Formula & Space group & System & Theory & Calculated E$_{g}$ [eV] \\
\hline
MgSnO$_{2}$ (magnesium tin oxide) & Imma & - & HSE06@PBE & 2.36 \\
PtHgF6 & R-3m & on the lattice of PbPtF6 & DFT-PBEsol & 0.22 \\
SnGeSTe & R3m & - & revTPSS & 0.25 \\
ordered Ga$_{0.5}$Al$_{0.5}$N & P3m1 & - & GLLB-SC & 4.01 \\